[r²SCAN] La2NiRh3As4 (space group P-4m2): ΔH_f = -1.00 eV atom⁻¹